Formula	Symmetry	Case	Method	Remark	Result
Al1 Au1 Ge1 Se4	I-4	-	HSE	doubtful	hole mass (harmonic mean over directions) 1.267 m_e
Ag1 Eu1 F1 Te1	P4/nmm	-	r²SCAN	doubtful	hole mass (harmonic mean over directions) 3.325 m_e
SiSn	P3m1	-	GGA-PBEsol	doubtful: the gap is so narrow that the bands may be inverted	hole mass (harmonic mean over directions) 0.092 m_e
Bi1 O6 Sb1 Sr2	R-3	-	GGA-PBEsol	-	hole mass (harmonic mean over directions) 1.167 m_e; median energy of the optical transitions 6.555 eV
Na2Au2SeS5	C2	-	BLYP	-	hole mass (harmonic mean over directions) 1.416 m_e
C11H20N2O3	P1	-	optB88-vdW	doubtful	hole mass (harmonic mean over directions) 4.306 m_e
Pb5 S2 Se1 Te2	I4mm	(110) in-plane biaxial strain of +0.8%	GGA-PBEsol	doubtful	hole mass (harmonic mean over directions) 0.306 m_e
C7H6ClNO2	P-1	under 6 GPa	r²SCAN	-	hole mass (harmonic mean over directions) 2.874 m_e